crystal, symmetry, case, functional, electron affinity [eV]
CdHgS2, I-42d, "(110) surface, 4.1 Å film", r²SCAN+SOC, 4.02